DFT results

crystal	space group	case	theory	intraband plasma energy ħω_p [eV]	expt.
Sr3PbN	Pm-3m	-	r2SCAN, from the optical spectrum	2.52	-
Ag2Cu2Ga6O9	P21/m	wavelength: 633, thickness: 10	r2SCAN, from the optical spectrum	3.48	-
Y2PdAg	Fm-3m	wavelength: 633, thickness: 10	PBEsol, from the optical spectrum	5.40	-
In3NbMoS4	P3m1	-	r2SCAN, from the optical spectrum	4.90	-
RuOsAl2	Fm-3m	wavelength: 633, thickness: 10	PBEsol, from the optical spectrum	8.16	-
K2MgPd2	P4/nmm	wavelength: 633, thickness: 10	r2SCAN, from the optical spectrum	3.67	-
Rb5Sb4	C2/m	-	r2SCAN+rVV10, from the optical spectrum	1.08	-
K3Re2P4	Cm	-	r2SCAN+rVV10, from the optical spectrum	1.88	-
ThZnGa	Immm	-	r2SCAN+rVV10, from the optical spectrum	3.34	-
SrMg3Ga	P4/nmm	-	r2SCAN, from the optical spectrum	3.47	-
Ca2Mg2Cd	I4/mmm	-	r2SCAN, from the optical spectrum	5.58	-
ScGaAl2	P4/mmm	wavelength: 633, thickness: 10	PBE, from the optical spectrum	5.90	-
SrTlIn2	P4/mmm	-	r2SCAN+rVV10, from the optical spectrum	7.35	-
SrRh4Ga6	P-6m2	-	r2SCAN, from the optical spectrum	4.18	-
AlB2-type BaGa2	P6/mmm	-	r2SCAN+rVV10, from the optical spectrum	2.94	-
KIrO3	Cmcm	wavelength: 633, thickness: 10	r2SCAN, from the optical spectrum	2.64	-
Ba8Pt3	R-3	-	r2SCAN, from the optical spectrum	1.26	-
ThHSe	P4/nmm	-	r2SCAN+rVV10, from the optical spectrum	4.29	-
SrMg2Ag	Cmcm	-	r2SCAN, from the optical spectrum	4.57	-
CaPtAl6	P4/mmm	wavelength: 633, thickness: 10	PBE, from the optical spectrum	5.05	-
AlB2-type TiB2	P6/mmm	-	r2SCAN, from the optical spectrum	3.73	-
PdPtZn6	P4/mmm	-	r2SCAN, from the optical spectrum	6.63	-
Ca4In3Si	Im-3m	-	r2SCAN, from the optical spectrum	5.71	-
LuTe (lutetium monotelluride)	P-6m2	-	r2SCAN+rVV10, from the optical spectrum	2.96	-
Y3Os8B6	Fmmm	-	r2SCAN+rVV10, from the optical spectrum	3.05	-
KCu4As	Cmcm	-	r2SCAN+rVV10, from the optical spectrum	3.81	-
BaMg2Al2	I4/mmm	-	r2SCAN, from the optical spectrum	4.54	-
Y3C3SCl	C2/m	wavelength: 633, thickness: 10	r2SCAN+rVV10, from the optical spectrum	4.01	-
KC8	R3m	-	r2SCAN+rVV10, from the optical spectrum	4.10	KC8 (Fddd): plasma energy 5.8 eV (unscreened, graphite intercalation compound, EELS)
Ta2SiTe2	R3m	-	r2SCAN+rVV10, from the optical spectrum	2.17	-
ZrBeP	P4/nmm	wavelength: 633, thickness: 10	PBEsol, from the optical spectrum	5.80	-
Nb2In7C	P-3m1	wavelength: 633, thickness: 10	PBEsol, from the optical spectrum	5.42	-